First-principles data

At the PBEsol level, Si: the Si(001) surface with 1 Al and 3 H added, structure ac494c shows a net change in energy since the start of 0.63 eV.